Computed values

crystal, space group, system, method, remark, "on-site magnetic moment of the Ir point defect, component along the net moment of the supercell [Bohr magnetons]"
cubic ruthenium monoaluminide (RuAl), Pm3̄m, substitutional Ir on the Al site (Ir_Al), GGA-PBEsol, it's magnetic in only some functionals, 0.00